{"compound": "In2Sb2S3Se3", "space_group": "R3m", "system": "+2% biaxial strain in the (0001) plane, other dimensions held", "method": "r2SCAN+D3(BJ)", "remark": "without LO-TO splitting", "highest zone-center phonon [cm-1]": 262}
{"compound": "TiAl3-type Pd3Ta", "system": "-1.5% biaxial strain in the (001) plane", "method": "hybrid DFT (HSE06)", "remark": "without LO-TO splitting", "highest zone-center phonon [cm-1]": 235}
{"compound": "RuPt5Ge2Si", "space_group": "Amm2", "method": "DFT-PBEsol", "remark": "without LO-TO splitting", "highest zone-center phonon [cm-1]": 346}
{"compound": "InPd", "space_group": "Pm-3m", "method": "DFT-PBEsol", "remark": "without LO-TO splitting", "highest zone-center phonon [cm-1]": 145}
{"compound": "ZrTa2AsP2", "space_group": "Amm2", "method": "PET-MAD-S 1.6 (machine-learned potential)", "remark": "without LO-TO splitting", "highest zone-center phonon [cm-1]": 366}
{"compound": "Ga2PSb", "space_group": "I-42d", "method": "DFT-PBEsol", "remark": "without LO-TO splitting", "highest zone-center phonon [cm-1]": 353}
{"compound": "Na2RbLiS2", "space_group": "P4mm", "method": "PET-OMAD-S+D3(BJ) (machine-learned potential)", "remark": "without LO-TO splitting", "highest zone-center phonon [cm-1]": 354}
{"compound": "FeMgO4", "space_group": "Pnc2", "system": "on the lattice of MgRuO4", "method": "DFT (r2SCAN)", "remark": "without LO-TO splitting", "highest zone-center phonon [cm-1]": 720}